Ba2Mg4Se5S (C2)
functional: GW (G₀W₀@r²SCAN)
calculated energy band gap: 2.99 eV

CuNiGe3O8 (Cm), -2.25% biaxial strain in the (100) plane
functional: vdW-DF-C09
calculated energy band gap: 0.00 eV